1. α-cristobalite SiO2(101) with 4.9 NH2 per nm², etch step (*O)3Si(NH2) + H2O(g) → (*O)2Si(NH2)(OH) + *OH (H2O breaking the Si-O back bond), 1.63 nm² supercell: rev-vdW-DF2//r²SCAN+rVV10 (remark: not checked against measurements; the surface is metastable, as it has a lower form) reactant adsorption energy (negative if bound) -0.48 eV, ΔE (separated reactants → product) -0.08 eV